At the DFT (PBE) level, a V_Zr^{0} center in a sheet of ZrTe5 (cell size N_atoms = 36) shows a vertical height h between the lowest and highest atoms of 5.428 Å, an average outward displacement of the defect's nearest neighbors of -0.131 Å and a maximum displacement of a host atom from its unrelaxed position of 0.624 Å.
According to MACE-MPA-0+D3(BJ) (machine-learned potential), a neutral S interstitial in HgZnS2 (space group P3m1) (36-atom cell, from the pure elements) has an E_form of 1.01 eV.
According to vdW-DF2, the (100) surface of rutile VO2 (space group P42/mnm) (4.5 Å film) has a magnetic moment of 0.33 μ_B/atom.
At the r2SCAN+rVV10+SOC level, Zn2Mg4S3Te3 (space group Cm, monoclinic) (remark: doubtful: it includes the strain energy of another functional's geometry) shows an energy relative to the composition-weighted average of Mg2STe and Zn2STe in their P3m1 forms of 9.336 meV/atom.
According to DFT (PBE), Nb substituting for Ti (next to 1 Hf, 3 Ti and 12 W) in HfZrTi2W8 (space group P3m1) (25% Nb) has a cell length a of 5.379 Å, a c lattice constant of 8.635 Å, an average distance from the dopant site to its 16 nearest neighbors of 3.155 Å and a change in average atomic volume of 0.139 %.
According to DFT-LDA, the (110) surface of CaF2 (space group Fm-3m) (9.4 Å film) has a γ_surf of 0.82 J/m^2. In the lab, CaF2 (fluorite, Fm-3m) shows a surface energy of 0.45 J/m² (controlled cleavage).
At the r2SCAN meta-GGA level, Mg3SnPb2S3Se3 (space group Cm) shows a hole conductivity effective mass (directional harmonic mean) of 0.313 m_0.
According to DFT (PBE), 4H-SiC (10-10) (H-capped slab of thickness 10.7 Å) has a nucleus-to-nucleus film thickness excluding hydrogen atoms of 9.793 Å and a minimum interatomic distance excluding H atoms of 1.883 Å.